Calculated properties

bare W(110) slab, P atom (bonded to 4 W of the surface) of reacted PCl3 (split into P (on W) and 3 × Cl (on W)), coverage 0.88 per nm²
functional: PBEsol ΔSCF on r2SCAN+rVV10 geometries
remark: not checked against measurements; other products may be lower
work-function-corrected P 2p3/2 binding energy shift vs. P with 3 bonded Cl neighbours in PCl3 vapour (Φ of the adsorbate-free surface added): -6.43 eV

amorphous In-Ga-Zn-O (In:Ga:Zn = 5:1:6), O atom (bonded to 1 In and 3 Zn; to 1 In and 2 Zn without the defect; 3.15 Å from the defect) at an O vacancy holding one H (charge -1; as H on metal; the missing O was bonded to 2 In and 2 Zn; nearest metals Zn at 1.8 Å, In at 1.9 Å, In at 1.9 Å, Zn at 2.5 Å and Zn at 3.1 Å)
functional: DFT (r2SCAN)
remark: such values missed their lab check; a learned potential made the glass; the structure isn't a minimum in HSE06; metals trap two of the electrons, and in HSE06 such forms are almost never as stable as charge +1
C_Q (e²qQ/h) of ¹⁷O: 4.36 MHz
EFG asymmetry parameter η: 0.59

isolated slab with 6 metal-atom layers built from bulk P21/c HfO2 in the (-111) orientation, with 2 H2O taken up on each face, doped with 2 Y for Hf and 1 O vacancy per 44 Å² cell, dopants in the middle layers
functional: r2SCAN+rVV10
remark: not checked against measurements
dopant solution energy (bixbyite Y2O3 consumed, monoclinic HfO2 formed): 0.812 eV per Y

BP (F-43m) with Te on 3.12% of the P sites (1.3×10²¹ cm⁻³), periodic array of neutral dopants, at the undoped r2SCAN lattice, no spin-orbit coupling
functional: TASK on r2SCAN geometries
remark: the same calculation in HSE06 missed its lab check
Fermi level position with respect to the valence band edge (E_F − E_v): 1.737 eV
electron Drude effective mass: 0.389 m0
bare plasma energy: 2.18 eV

N2 O1 Si2, recoil event initiated on the silicon sublattice, sinoite structure, axes c < b < a, bonded to 3 N and 1 O, 200-atom cell at 0 K, kicked along [-0.25 0.69 1], 46° from pointing at a bonded neighbour, on a line that passes 0.5 Å from the O atom 3.3 Å ahead, one trajectory after a recoil of 46.9 eV
functional: r2SCAN molecular dynamics
potential energy relative to the perfect crystal at 37.13 fs: 30.91 eV
potential energy relative to the perfect crystal at 54.69 fs: 33.54 eV
potential energy relative to the perfect crystal at 82.48 fs: 33.05 eV
potential energy relative to the perfect crystal at 122.83 fs: 30.76 eV
potential energy relative to the perfect crystal at 184.75 fs: 25.21 eV
potential energy relative to the perfect crystal at 275.48 fs: 21.56 eV

gaseous V(vinyl)4⁻, triplet, anion of: tetravinylvanadium
functional: B2GP-PLYP-D3(BJ)//ωB97X-D3(BJ)
remark: the singlet is spin-contaminated, so the true gap is probably about twice this
ΔE_elec(singlet − triplet): 0.56 eV

Br-adsorbed InP(110) (θ = 12.2 Br/nm², initially adsorbate-free surface), removal of one surface atom as InBr2(g), 1.47 nm² cell
functional: RPBE//r2SCAN+rVV10
remark: not checked against measurements; a rebuilt layer, which a real surface needn't reach; an upper bound
energy of removal at the most favourable site found, using surface ligands where any are needed: 1.63 eV

beta-Ga2O3 (C2/m), Ta replacing Ga, on the Ga site with 6 O neighbours at a mean 2.00 Å, net spin 0 μB at charge +2 and 1 μB at charge +1
functional: DFT (r2SCAN)
remark: one charge would lose its carrier to a band; this method missed its lab check
charge-state transition level (2+/+) referenced to the VBM: 3.05 eV
charge-state transition level (2+/+) under the CBM: -0.03 eV

vacant N site near the boundary between Al2SiO5 and GaN(0001), 1.5 Å into the GaN from interface 1, the Ga face, (0001), of GaN against Al2SiO5, at a site bonded to 4 Ga
functional: hybrid DFT (HSE06)
remark: one site in one model; the defect moves or rebonds away from this site
net spin magnetic moment in charge state +3: 0.00 μ_B
shortest distance between Ga atoms on opposite sides of the vacancy, charge state +3: 3.19 angstrom

perovskite BaTiO3 with 1 Na for Ba and 1 Ta for Ti in 8 formula units, one quasi-random cell, stress-free, space group Cm, pseudocubic axes a ≤ b ≤ c
functional: DFT (PBEsol)
remark: not checked against measurements
lattice parameter along the a axis: 3.986 angstrom
b-axis length: 3.986 angstrom
c lattice parameter: 3.989 angstrom
unit-cell volume per formula unit (V/Z): 63.39 Å3
average bond angle at anions shared by neighboring octahedra: 173.0 degrees
maximum lattice angle deviation from 90°: 0.2 degrees

fluorine-terminated m-ZrO2(-111) with a F surface density of 18.0 nm⁻², reaction Zr* + 4 F* + 4 Hhfac(g) → Zr vacancy + Zr(hfac)4(g) + 4 HF(g) at a top Zr atom (originally bonded to 6 F; already out on the surface, 6.4 Å from its lattice site), in a rebuilt form of the surface, 1.33 nm² cell
functional: r2SCAN+rVV10
remark: this method missed its lab check on which materials etch; the last uptake includes an O atom's return to its site; the surface has many rebuilt forms, and lower ones may exist; the surface is metastable, as it has a lower form
overall reaction energy per removed atom: 1.92 eV

layered hexagonal (held flat) AlN with Ca on 16.7% of the cation sites and Hf on 16.7% of the cation sites, clamped to the wurtzite phase's (0001) plane at +3% biaxial strain, one quasi-random Al32Ca8Hf8N48 cell
functional: DFT (PBEsol)
remark: not checked against measurements
total energy difference with respect to the wurtzite-phase film: 114.4 meV per formula unit